Simulation summary

Ti3Pd2 [I4/mmm]
functional: r2SCAN, from the Fermi surface
direction-averaged plasma frequency: 2.65 eV

LiAgCl4 [C2/c]
functional: rev-vdW-DF2
enthalpy of formation: -0.94 eV/atom

AgCuZnSnTe4 [I-4], element: Cu
functional: r2SCAN, harmonic
RMS displacement of Cu along one axis at 298 K (r2SCAN): 0.1403 Å

monoclinic SmGd3Al4O12 [Pm, monoclinic]
functional: r²SCAN
D_calc: 7.37 g cm⁻³
energy above the lowest-energy combination of other phases: 1 meV per atom

orthorhombic BaCuScTe3 [Cmcm, orthorhombic]
functional: HSE06
computed minimum vertical gap between the valence and conduction bands: 1.26 eV

monoclinic Mg3Si4O10(O2) [Cc, monoclinic]
functional: r2SCAN+rVV10
shear modulus: 31 GPa
Young's modulus: 82 GPa

CuInSiSe4 [I-4]
functional: r²SCAN
optical dielectric constant calculated with r2SCAN: 7.55

orthorhombic BaBiO(BO3) [Pnma, orthorhombic]
functional: the Bethe-Salpeter equation for an X-ray absorption spectrum (on r2SCAN's bands)
remark: at one of O's 3 sites
σ_abs at the first O K-edge XAS peak (BSE): 1.36 Mb

calcite-type InBO3 [R-3c]
functional: HSE06, with r2SCAN's spin-orbit correction
computed photodiode band gap: 4.71 eV

Mg2GeO4 [R-3]
functional: r2SCAN with independent particles and HSE06's gap, at 589 nm
Δn at 589 nm (for hν < direct Eg): 0.014
n at 589 nm (for ħω < direct Eg): 1.62

hexagonal Sc2Fe3Al [P63/mmc, hexagonal], (11-20) surface plane
functional: r²SCAN
work function: 3.80 eV

orthorhombic SrO3 [Aea2, orthorhombic]
functional: r²SCAN
largest eigenvalue of κ_lat (r2SCAN, phonon BTE, T = 300 K): 2.60 W/m·K